Relaxed structures from a DFT study of interstitial F near the interface of amorphous HfO2 on amorphous InGaZn4O7

They can include metastable forms and reference structures, such as a clean host or a free molecule. Learned potentials proposed many of the starting structures, and made any amorphous part.

A periodic cell (FGa11Hf40In11O157Zn44, charge -1), relaxed in r2SCAN:
264
Lattice="11 0 0 0 11 0 0 0 26.5684" pbc="T T T"
O 4.516 8.598 0.121
O 7.533 8.744 0.088
O 10.897 7.236 0.524
O 2.984 6.514 0.559
In 1.563 2.683 0.745
O 1.884 10.104 1.042
Zn 0.087 10.965 1.029
Zn 7.416 6.797 1.053
O 9.791 9.596 1.106
Zn 6.162 1.649 1.195
Zn 2.748 8.416 1.261
O 1.319 4.616 1.386
O 6.113 5.213 1.367
O 5.425 10.718 1.443
In 7.854 10.303 1.565
Zn 3.476 0.158 1.674
O 0.011 1.706 1.994
Zn 4.505 6.256 1.976
O 8.009 1.286 2.209
O 2.77 1.898 2.284
Zn 10.344 7.98 2.252
F 6.09 7.559 2.37
O 8.89 4.056 2.645
Ga 9.388 2.318 2.725
Zn 6.887 4.075 2.719
O 8.613 7.188 2.693
O 5.703 2.504 2.916
O 3.65 7.906 2.933
Zn 5.188 9.219 2.911
Zn 1.632 5.256 3.124
O 7.03 9.928 3.527
Zn 1.117 1.847 3.635
O 3.644 5.375 3.589
In 3.822 3.202 3.654
O 0.303 6.593 3.668
O 4.08 10.688 3.822
In 9.044 5.656 4.04
O 10.301 9.195 3.983
Zn 5.833 0.685 4.123
O 1.751 3.572 4.292
Zn 8.162 8.585 4.279
O 9.996 1.879 4.491
O 7.054 4.82 4.56
Ga 3.486 7.059 4.664
Zn 10.089 10.97 4.684
Ga 0.444 8.011 4.846
O 1.421 0.444 5.057
O 2.2 8.505 5.059
Ga 2.891 10.212 5.111
O 4.76 2.273 5.287
O 5.043 7.552 5.548
Zn 6.265 3.412 5.575
O 8.212 7.167 5.602
Zn 1.053 4.68 5.772
O 10.053 4.989 5.774
Zn 6.433 6.225 5.845
Zn 9.566 3.095 6.041
O 6.152 0.004 6.123
O 2.415 6.069 6.19
O 8.969 10.47 6.159
Ga 1.202 1.431 6.624
O 0.023 7.874 6.627
Zn 5.534 9.135 6.591
O 7.793 2.506 6.731
Zn 4.625 1.118 6.811
O 3.668 10.044 6.821
Ga 7.733 0.588 6.905
O 0.457 3.073 6.869
O 5.466 4.738 6.937
In 9.431 6.553 7.278
Zn 10.221 9.598 7.377
O 2.789 1.345 7.545
Zn 3.729 5.313 7.48
Zn 1.841 7.533 7.596
O 0.147 0.348 7.69
O 7.813 5.454 8.127
O 6.378 8.403 8.25
In 6.647 3.671 8.418
O 5.278 2.051 8.472
Ga 2.705 10.558 8.453
O 7.683 0.317 8.726
Zn 0.674 3.937 8.665
O 10.791 5.663 8.686
O 1.519 9.139 8.71
O 3.46 6.939 8.789
O 9.422 8.429 8.762
O 2.637 4.218 8.874
Zn 3.358 2.425 9.197
Zn 4.658 8.398 9.3
Ga 0.273 0.968 9.428
Zn 5.754 0.599 9.637
In 6.784 6.485 9.575
O 4.222 10.282 9.599
O 10.738 2.651 9.789
In 7.732 9.387 9.767
O 2.042 0.75 9.906
O 5.371 4.942 10.039
In 0.004 8.998 10.271
Zn 8.276 1.366 10.434
O 7.388 3.138 10.428
In 3.315 5.556 10.44
Ga 10.314 5.959 10.422
O 10.118 10.921 10.359
O 6.064 8.035 10.763
O 8.474 6.167 10.887
O 4.093 2.13 11.021
O 0.583 7.156 11.012
O 6.917 0.006 11.096
Zn 5.586 3.389 11.355
O 8.954 8.91 11.49
In 3.34 10.976 11.525
Zn 8.448 4.308 11.619
O 10.45 4.587 11.686
Zn 10.79 2.654 11.752
O 1.578 9.786 11.911
O 2.315 4.609 12.072
O 3.728 6.929 12.054
Zn 2.069 7.955 12.173
Zn 9.452 10.643 12.246
O 9.111 1.613 12.291
Zn 2.746 2.665 12.377
Zn 8.341 7.423 12.536
Ga 5.21 7.957 12.481
O 4.737 9.732 12.583
Zn 6.402 10.782 12.949
O 1.02 1.821 12.959
Zn 0.58 5.435 13.065
O 5.147 4.014 13.169
O 3.729 0.926 13.441
O 6.563 7.051 13.371
O 8.188 4.108 13.539
Zn 3.48 5.083 13.637
Zn 1.052 10.858 13.689
O 6.554 1.618 13.792
O 1.397 7.102 13.764
Ga 8.286 2.275 13.863
Zn 6.488 5.111 13.93
O 9.559 6.665 13.87
O 10.215 9.967 13.89
Zn 10.758 8.114 14.345
O 7.17 9.594 14.303
O 2.944 3.179 14.383
O 10.928 4.254 14.615
Zn 4.089 10.244 14.596
Hf 4.808 2.223 14.681
O 4.528 8.207 14.753
O 2.188 9.703 14.862
Hf 1.126 2.67 14.989
O 9.329 1.525 15.187
Hf 9.264 5.243 15.309
O 3.096 5.732 15.443
Hf 2.595 7.697 15.41
Hf 8.76 10.301 15.403
Hf 6.505 7.849 15.53
O 0.998 0.828 15.601
O 7.241 5.889 15.578
O 4.773 0.667 16.014
O 5.08 3.745 16.043
O 8.478 8.328 16.118
O 8.174 3.745 16.21
O 0.657 7.912 16.156
O 7.548 0.441 16.566
O 10.274 9.961 16.654
O 1.825 3.274 16.807
Hf 1.323 10.237 16.871
O 5.373 6.55 17.015
Hf 3.359 4.615 17.142
O 9.786 5.993 17.085
O 5.894 9.078 17.05
Hf 8.732 2.063 17.224
O 2.907 8.754 17.171
Hf 6.58 4.699 17.357
Hf 10.125 7.979 17.493
Hf 5.838 0.049 17.686
O 10.244 3.479 18.049
O 1.932 0.649 18.113
Hf 4.458 7.897 18.2
O 10.128 0.99 18.311
O 7.233 2.84 18.322
O 2.96 6.213 18.334
Hf 0.882 2.255 18.538
O 4.87 4.252 18.498
O 7.67 5.8 18.723
O 0.398 9.303 18.677
O 8.766 8.641 18.92
O 7.457 0.246 19.04
O 4.662 9.876 18.969
O 5.075 1.47 19.217
O 2.288 3.782 19.201
Hf 9.568 5.094 19.169
O 0.201 6.699 19.235
Hf 9.325 10.579 19.619
O 5.579 7.361 19.837
Hf 4.153 3.209 20.089
Hf 1.79 5.638 20.105
Hf 7.185 1.971 20.32
Hf 7.634 7.621 20.255
O 8.638 3.615 20.377
O 0.585 1.945 20.525
Hf 1.059 8.805 20.456
O 2.687 7.521 20.644
Hf 4.34 10.965 20.585
O 10.922 4.617 20.754
O 2.379 10.291 20.764
O 8.957 1.119 20.855
O 8.984 6.376 20.889
O 5.883 3.431 21.071
O 10.82 10.325 21.109
O 3.307 1.67 21.182
O 3.481 4.88 21.257
O 8.303 9.472 21.289
O 6.151 0.5 21.448
Hf 9.989 2.739 21.583
Hf 4.652 7.344 21.709
O 4.782 9.393 21.814
Hf 1.55 0.766 21.966
O 6.728 7.837 22.123
O 10.908 7.92 22.066
O 1.367 5.857 22.332
Hf 10.163 5.865 22.483
O 7.808 2.507 22.646
Hf 6.67 9.932 22.625
O 5.569 5.862 22.798
O 1.565 3.013 22.851
Hf 6.49 4.054 22.94
O 10.762 1.115 23.045
Hf 9.963 9.823 23.003
Hf 2.797 4.462 23.173
O 1.275 9.713 23.173
O 10.198 3.947 23.252
O 8.148 5.469 23.264
O 3.513 7.515 23.36
Hf 1.466 7.635 23.52
O 4.555 3.395 23.572
O 8.282 10.863 23.57
O 2.537 0.761 23.8
O 8.717 8.276 23.92
Hf 7.076 6.99 24.129
O 5.7 0.564 24.238
O 5.927 8.805 24.354
Hf 0.336 2.55 24.543
O 10.893 6.692 24.466
Hf 7.75 1.536 24.585
O 2.438 5.737 24.743
Hf 4.064 1.809 24.833
O 7.06 3.561 24.914
O 10.621 9.687 25.002
Zn 9.004 4.478 25.134
O 9.427 2.226 25.234
Hf 1.775 10.405 25.179
O 2.094 8.381 25.348
O 2.365 2.998 25.357
O 5.615 6.127 25.377
Hf 3.95 7.211 25.402
O 10.969 4.202 25.768
O 8.352 6.36 25.828
O 3.706 0.037 25.91
Hf 9.5 8.223 25.888
Hf 5.644 10.128 25.915
O 0.789 1.03 26.011
Zn 5.808 4.321 26.243
O 7.228 0.477 26.31
Hf 1.061 5.811 26.316
O 4.978 2.557 26.47

A periodic cell (FGa11Hf40In11O157Zn44, net moment 1 μB), relaxed in r2SCAN:
264
Lattice="11 0 0 0 11 0 0 0 26.5684" pbc="T T T"
O 4.378 8.583 0.244
O 2.938 6.5 0.647
O 10.942 7.196 0.567
In 1.389 2.566 0.842
O 9.692 9.508 0.916
O 6.744 8.882 1.023
Zn 0.113 10.804 1.049
Zn 7.404 7.038 1.123
O 1.865 10 1.299
Zn 6.004 1.698 1.353
O 6.152 5.55 1.386
Zn 2.804 8.357 1.445
O 1.24 4.523 1.465
O 5.159 10.927 1.494
In 7.954 10.458 1.631
O 10.833 1.575 2.026
Zn 4.387 6.067 1.957
Zn 3.317 0.069 2.08
Zn 10.178 7.928 2.211
O 7.798 1.375 2.408
O 2.596 1.858 2.428
O 5.403 3.142 2.487
Zn 5.478 9.106 2.555
O 8.868 4.093 2.693
Zn 6.884 4.313 2.729
Ga 9.283 2.335 2.818
O 8.443 7.236 2.806
O 4.157 7.795 2.925
Zn 1.482 5.168 3.219
O 3.47 5.38 3.607
O 7.007 9.918 3.617
Zn 0.991 1.825 3.711
In 3.745 3.186 3.681
O 0.119 6.489 3.678
O 10.255 9.165 3.93
O 3.962 10.602 3.969
In 9.039 5.684 4.13
Zn 5.773 0.246 4.365
O 1.727 3.507 4.429
O 9.974 1.866 4.541
Zn 8.195 8.672 4.476
O 7.071 4.865 4.628
Ga 3.59 7.008 4.64
O 2.171 8.352 4.598
Zn 10.142 10.928 4.745
Ga 0.392 7.942 4.79
O 5.027 2.071 5.014
O 1.271 0.295 5.087
Ga 2.743 10.029 5.155
Zn 6.368 3.353 5.51
O 8.27 7.177 5.683
O 5.041 7.37 5.725
Zn 1.053 4.677 5.898
O 10.049 4.949 5.871
Zn 9.569 3.058 6.128
Zn 6.521 6.138 6.103
O 8.89 10.374 6.119
O 2.395 6.09 6.241
O 6.001 10.851 6.374
Ga 1.187 1.353 6.635
O 0.089 7.923 6.597
O 7.773 2.413 6.739
Zn 5.367 8.983 6.74
Zn 4.673 1.309 6.756
Ga 7.684 0.494 6.938
O 0.475 3.001 6.928
O 5.355 4.503 6.892
O 3.304 9.503 6.876
In 9.467 6.567 7.338
O 2.856 1.138 7.395
Zn 10.204 9.564 7.388
Zn 3.713 5.301 7.481
Zn 1.994 7.671 7.547
O 0.097 0.31 7.7
O 7.636 5.519 7.984
O 6.354 8.345 8.344
In 6.585 3.654 8.434
O 5.237 2.017 8.495
Ga 2.674 10.467 8.461
Zn 0.654 3.889 8.721
O 10.701 5.574 8.737
O 7.703 0.27 8.752
O 3.491 6.905 8.834
O 9.407 8.386 8.764
O 1.46 9.103 8.829
O 2.617 4.154 8.879
Zn 3.326 2.363 9.205
Ga 0.244 0.93 9.44
Zn 4.642 8.36 9.447
Zn 5.752 0.547 9.623
In 6.747 6.464 9.613
O 4.203 10.254 9.59
O 2.05 0.784 9.827
O 10.677 2.603 9.806
In 7.714 9.346 9.807
O 5.353 4.899 10.032
In 10.962 8.947 10.324
Zn 8.273 1.354 10.435
O 7.375 3.122 10.413
In 3.296 5.52 10.445
O 10.112 10.883 10.387
Ga 10.291 5.922 10.47
O 8.441 6.127 10.885
O 6.057 8 10.856
O 4.09 2.1 11.034
O 0.553 7.111 11.081
O 6.907 10.989 11.098
Zn 5.583 3.362 11.374
O 8.947 8.869 11.505
In 3.336 10.986 11.528
Zn 8.422 4.274 11.642
O 10.423 4.553 11.721
Zn 10.768 2.629 11.767
O 1.592 9.791 11.917
O 2.294 4.598 12.065
O 3.72 6.894 12.087
Zn 2.076 7.955 12.194
O 9.085 1.601 12.3
Zn 9.419 10.63 12.252
Zn 2.75 2.67 12.379
Zn 8.315 7.39 12.562
Ga 5.176 7.944 12.579
O 4.717 9.733 12.581
O 1.03 1.812 12.938
Zn 6.378 10.783 12.948
Zn 0.568 5.452 13.069
O 5.151 4.016 13.172
O 6.558 7.024 13.418
O 3.725 0.929 13.456
O 8.18 4.106 13.561
Zn 3.484 5.119 13.609
Zn 1.057 10.848 13.682
O 6.544 1.617 13.785
O 1.404 7.107 13.792
Ga 8.275 2.276 13.878
O 9.56 6.657 13.891
O 10.218 9.961 13.873
Zn 6.485 5.087 13.994
Zn 10.759 8.114 14.349
O 7.177 9.589 14.277
O 2.954 3.2 14.37
O 10.929 4.257 14.61
Zn 4.08 10.252 14.598
Hf 4.808 2.238 14.677
O 4.526 8.201 14.724
O 2.194 9.698 14.877
Hf 1.132 2.679 14.954
O 9.331 1.528 15.187
Hf 9.284 5.237 15.342
O 3.132 5.741 15.433
Hf 2.592 7.693 15.447
Hf 8.756 10.333 15.367
Hf 6.517 7.852 15.532
O 0.997 0.838 15.562
O 7.277 5.903 15.616
O 4.764 0.685 16.019
O 5.113 3.751 16.054
O 8.473 8.357 16.123
O 8.17 3.744 16.219
O 0.657 7.937 16.174
O 7.531 0.467 16.529
O 10.262 9.999 16.612
O 1.827 3.308 16.763
Hf 1.323 10.277 16.852
O 5.409 6.588 17.029
O 5.881 9.113 17.007
Hf 3.41 4.596 17.117
O 9.826 6.025 17.113
Hf 8.729 2.068 17.246
O 2.918 8.779 17.201
Hf 6.63 4.75 17.405
Hf 10.096 8.041 17.47
Hf 5.856 0.079 17.65
O 1.963 0.713 18.045
O 10.233 3.497 17.983
Hf 4.48 7.923 18.207
O 10.186 1.032 18.285
O 2.971 6.22 18.266
O 7.293 2.929 18.389
Hf 0.928 2.321 18.482
O 4.93 4.304 18.514
O 0.336 9.41 18.641
O 7.724 5.854 18.772
O 8.758 8.682 18.936
O 7.553 0.378 18.996
O 4.754 9.878 18.962
O 2.418 3.771 19.114
O 5.073 1.497 19.174
Hf 9.639 5.106 19.161
O 0.27 6.854 19.301
Hf 9.389 10.641 19.583
O 5.665 7.434 19.855
Hf 1.861 5.644 20.025
Hf 4.212 3.217 20.072
Hf 7.697 7.66 20.308
Hf 1.096 8.746 20.339
Hf 7.289 2.049 20.353
O 8.719 3.675 20.437
O 0.146 4.481 20.435
O 0.746 1.92 20.477
Hf 4.354 10.985 20.524
O 2.787 7.563 20.554
O 2.413 10.295 20.557
O 9.066 1.196 20.867
O 9.036 6.378 20.981
O 5.918 3.454 21.101
O 10.912 10.342 21.065
O 3.374 1.658 21.232
O 3.515 4.957 21.176
O 8.385 9.516 21.283
O 6.205 0.495 21.366
Hf 10.209 2.829 21.502
Hf 4.71 7.424 21.685
Hf 1.611 0.678 21.863
O 4.697 9.475 21.889
O 0.004 8.023 22.042
O 6.738 8.02 22.215
O 1.276 5.929 22.312
O 5.717 5.912 22.642
Hf 10.047 6.103 22.709
Hf 6.555 10.086 22.681
O 7.666 2.462 22.757
Hf 9.908 9.793 22.799
O 10.863 1.203 22.931
O 1.665 3.256 22.96
Hf 6.436 4.057 23.008
O 10.233 4.061 23.129
Hf 2.87 4.726 23.115
O 1.659 9.745 23.057
O 3.474 7.184 23.27
Hf 1.526 7.713 23.474
O 8.315 10.813 23.543
O 4.54 3.453 23.612
O 8.108 5.363 23.573
O 9.015 7.854 23.585
O 2.362 0.994 23.823
O 5.777 0.432 24.203
Hf 7.065 7.092 24.192
Hf 0.548 2.454 24.492
O 5.54 8.587 24.503
Hf 7.747 1.428 24.63
O 0.021 6.721 24.591
O 10.752 9.585 24.712
Hf 4.02 1.836 24.808
Zn 9.117 4.129 24.897
O 2.504 5.669 24.881
O 9.507 2.168 25.079
O 7.067 3.449 25.066
Hf 1.847 10.407 25.071
O 5.59 6.012 25.273
O 2.201 8.406 25.276
F 7.819 9.068 25.33
Hf 3.978 7.229 25.406
O 2.462 2.843 25.632
O 0.047 4.097 25.716
Hf 9.732 8.098 25.689
O 3.72 10.989 25.741
O 8.261 6.683 25.936
O 0.761 0.891 26.023
Hf 5.607 10.036 26.078
O 5.189 2.619 26.333
O 7.202 0.471 26.409
Zn 5.909 4.433 26.359
Hf 1.103 5.722 26.391

A periodic cell (FGa11Hf40In11O157Zn44, charge +1, net moment 2 μB), relaxed in r2SCAN:
264
Lattice="11 0 0 0 11 0 0 0 26.5684" pbc="T T T"
O 4.157 8.891 0.218
F 5.403 7.103 0.506
O 10.929 7.13 0.558
O 2.892 6.578 0.69
In 1.44 2.524 0.838
O 6.735 9.09 0.913
O 9.687 9.501 0.864
Zn 0.164 10.761 1.041
Zn 7.363 7.212 1.089
Zn 5.969 1.791 1.349
O 5.995 5.038 1.383
O 5.156 0.035 1.533
O 1.326 4.494 1.466
Zn 2.731 8.323 1.647
In 8.008 10.556 1.619
O 1.818 9.964 1.65
O 10.874 1.558 2.034
Zn 4.374 6.001 1.981
Zn 3.32 0.088 2.154
Zn 10.115 7.933 2.183
O 7.819 1.485 2.351
O 2.644 1.901 2.473
O 5.473 3.158 2.646
Zn 5.509 9.182 2.551
O 8.99 4.125 2.733
O 8.369 7.198 2.716
Ga 9.352 2.353 2.816
Zn 7.052 4.244 2.766
O 4.247 7.793 2.928
Zn 1.425 5.172 3.221
O 3.439 5.402 3.628
O 0.095 6.536 3.637
O 7.055 9.979 3.589
Zn 1.013 1.826 3.713
In 3.706 3.244 3.762
O 10.222 9.178 3.913
O 4.01 10.582 4.003
In 9.037 5.763 4.143
Zn 5.795 0.276 4.368
O 1.686 3.538 4.445
O 9.989 1.87 4.55
O 7.104 4.879 4.639
O 2.186 8.361 4.554
Zn 8.206 8.84 4.641
Ga 3.612 7.028 4.653
Zn 10.181 10.941 4.745
Ga 0.397 7.977 4.758
O 5.024 2.098 5.01
O 1.285 0.302 5.09
Ga 2.75 10.033 5.156
Zn 6.38 3.372 5.524
O 8.274 7.226 5.669
O 5.053 7.385 5.742
Zn 1.049 4.721 5.927
O 10.051 4.995 5.871
Zn 9.578 3.097 6.117
Zn 6.531 6.156 6.116
O 8.884 10.363 6.097
O 2.405 6.12 6.242
O 6.017 10.872 6.363
Ga 1.184 1.385 6.63
O 0.097 7.949 6.564
O 7.785 2.43 6.724
Zn 4.68 1.317 6.757
Zn 5.361 9.006 6.753
Ga 7.701 0.517 6.934
O 0.478 3.035 6.93
O 5.343 4.511 6.879
O 3.305 9.505 6.874
In 9.467 6.602 7.34
O 2.855 1.149 7.375
Zn 10.249 9.583 7.397
Zn 3.715 5.328 7.493
Zn 1.995 7.694 7.546
O 0.049 0.368 7.673
O 7.617 5.556 7.96
O 6.353 8.373 8.346
In 6.571 3.683 8.437
O 5.234 2.034 8.487
Ga 2.671 10.488 8.453
O 7.709 0.293 8.742
Zn 0.649 3.911 8.729
O 10.693 5.593 8.729
O 9.409 8.407 8.747
O 3.479 6.935 8.839
O 1.415 9.152 8.782
O 2.614 4.178 8.877
Zn 3.32 2.386 9.199
Ga 0.229 0.957 9.425
Zn 4.642 8.381 9.457
Zn 5.745 0.571 9.626
In 6.743 6.489 9.612
O 4.193 10.274 9.582
O 2.037 0.808 9.805
O 10.671 2.627 9.81
In 7.719 9.371 9.796
O 5.346 4.921 10.015
In 10.961 8.971 10.325
Zn 8.273 1.381 10.419
O 7.368 3.146 10.404
In 3.286 5.54 10.448
O 10.103 10.902 10.37
Ga 10.293 5.943 10.465
O 8.44 6.145 10.871
O 6.055 8.024 10.858
O 4.081 2.117 11.022
O 0.568 7.13 11.048
O 6.907 0.008 11.086
Zn 5.574 3.38 11.363
In 3.323 0.009 11.518
O 8.949 8.887 11.494
Zn 8.422 4.295 11.634
O 10.422 4.576 11.719
Zn 10.772 2.651 11.77
O 1.581 9.811 11.899
O 2.29 4.61 12.07
O 3.715 6.914 12.08
Zn 2.074 7.976 12.171
Zn 9.415 10.654 12.237
O 9.082 1.623 12.28
Zn 2.746 2.684 12.389
Zn 8.303 7.41 12.545
Ga 5.165 7.969 12.58
O 4.705 9.761 12.573
Zn 6.373 10.798 12.933
O 1.018 1.84 12.964
Zn 0.567 5.46 13.069
O 5.139 4.032 13.158
O 3.704 0.963 13.441
O 6.551 7.035 13.407
O 8.18 4.122 13.554
Zn 3.481 5.136 13.613
Zn 1.044 10.889 13.684
O 6.537 1.632 13.768
O 1.389 7.131 13.764
Ga 8.267 2.291 13.851
O 9.552 6.677 13.87
O 10.212 9.99 13.863
Zn 6.481 5.098 13.972
Zn 10.745 8.14 14.313
O 7.16 9.596 14.262
O 2.951 3.226 14.388
O 10.934 4.283 14.63
Zn 4.074 10.28 14.587
Hf 4.802 2.251 14.668
O 4.516 8.213 14.697
O 2.182 9.741 14.867
Hf 1.139 2.709 14.982
O 9.314 1.535 15.162
Hf 9.282 5.273 15.336
Hf 8.736 10.341 15.349
O 3.104 5.771 15.435
Hf 2.575 7.728 15.405
Hf 6.505 7.848 15.512
O 0.976 0.872 15.598
O 7.265 5.901 15.605
O 4.76 0.695 15.998
O 5.104 3.775 16.029
O 0.637 7.962 16.142
O 8.463 8.355 16.093
O 8.205 3.768 16.222
O 7.533 0.473 16.528
O 10.233 10.018 16.611
O 1.841 3.322 16.81
Hf 1.299 10.281 16.854
O 5.376 6.562 17.005
O 5.866 9.107 16.985
Hf 3.396 4.643 17.116
O 9.819 6.035 17.122
Hf 8.742 2.071 17.2
O 2.893 8.768 17.178
Hf 6.603 4.71 17.368
Hf 10.075 8.044 17.437
Hf 5.841 0.071 17.646
O 1.938 0.693 18.077
O 10.254 3.521 18.057
Hf 4.47 7.925 18.171
O 10.148 1.036 18.294
O 7.241 2.834 18.309
O 2.982 6.221 18.332
Hf 0.909 2.305 18.507
O 4.89 4.254 18.501
O 0.304 9.386 18.633
O 7.683 5.783 18.74
O 8.737 8.63 18.914
O 4.713 9.879 18.94
O 7.485 0.246 18.997
O 5.09 1.478 19.203
O 2.313 3.783 19.236
Hf 9.561 5.1 19.184
O 0.302 6.837 19.351
Hf 9.357 10.584 19.544
O 5.651 7.461 19.816
Hf 4.191 3.214 20.09
Hf 1.853 5.649 20.095
Hf 7.204 1.96 20.28
Hf 7.664 7.686 20.323
O 8.642 3.61 20.363
Hf 1.05 8.729 20.352
O 0.619 1.983 20.515
O 2.377 10.28 20.519
Hf 4.332 10.947 20.533
O 2.747 7.555 20.634
O 10.939 4.659 20.748
O 8.972 1.086 20.84
O 8.973 6.381 20.958
O 10.872 10.311 21.046
O 5.899 3.35 21.12
O 3.313 1.639 21.174
O 3.599 5.006 21.186
O 8.372 9.476 21.28
O 6.157 0.482 21.418
Hf 9.993 2.712 21.564
Hf 4.685 7.357 21.63
Hf 1.561 0.672 21.798
O 4.658 9.439 21.902
O 10.959 7.955 22.076
O 6.675 8.036 22.213
O 1.42 5.922 22.333
O 5.863 5.852 22.426
Hf 10.243 5.867 22.463
O 7.886 2.51 22.67
Hf 9.855 9.811 22.817
Hf 6.503 10.069 22.753
O 10.846 1.141 22.936
O 1.812 3.312 23.017
Hf 6.567 4.054 22.963
O 1.653 9.698 22.977
O 10.333 3.907 23.202
Hf 3.04 4.737 23.165
O 3.605 7.176 23.344
Hf 1.575 7.692 23.448
O 8.307 5.448 23.482
O 4.658 3.449 23.612
O 8.261 10.811 23.588
O 2.338 0.986 23.759
O 8.837 8.202 23.776
Hf 7.089 7.028 24.042
O 5.74 0.518 24.228
Hf 0.579 2.476 24.457
O 0.012 6.71 24.511
Hf 7.826 1.505 24.629
O 5.887 8.759 24.641
O 10.8 9.614 24.725
Hf 4.016 1.881 24.803
Zn 9.174 4.129 24.909
O 2.555 5.682 24.937
O 7.213 3.515 24.964
O 5.548 5.872 24.97
Hf 1.821 10.415 24.953
O 9.591 2.076 25.111
O 2.274 8.421 25.237
Hf 4.003 7.169 25.497
O 2.415 2.875 25.599
Hf 9.831 8.069 25.632
O 0.026 4.094 25.749
O 3.654 10.996 25.729
O 8.127 6.995 25.908
O 0.837 0.848 26.06
Zn 5.844 4.303 26.138
Hf 5.596 10.279 26.06
O 5.077 2.508 26.347
O 7.284 0.494 26.354
Hf 1.105 5.677 26.404
